Computed values

[r²SCAN+U] NiSn(BO3)2 (space group R-3), temperature: 300: four-phonon contribution to the total scattering rate of heat-carrying phonons at 300 K (BTE, r2SCAN+U) = 3.0 %, r2SCAN+U BTE phonon MFP at 50% thermal conductivity accumulation at 300 K = 64.1 nm
[r²SCAN+U] HgNiO2 (space group R-3m), temperature: 300: four-phonon contribution to the total scattering rate of heat-carrying phonons at 300 K (BTE, r2SCAN+U) = 9.0 %, r2SCAN+U BTE phonon MFP at 50% thermal conductivity accumulation at 300 K = 61.8 nm
[r²SCAN+U] Cu2Ta4O11 (space group C222_1, no. 20): four-phonon contribution to the total scattering rate of heat-carrying phonons at 300 K (BTE, r2SCAN+U) = 18.0 %
[r²SCAN+U] Na2Ni5CoO12 (space group P2/m, no. 10), temperature: 300: four-phonon contribution to the total scattering rate of heat-carrying phonons at 300 K (BTE, r2SCAN+U) = 8.8 %, r2SCAN+U BTE phonon MFP at 50% thermal conductivity accumulation at 300 K = 19.8 nm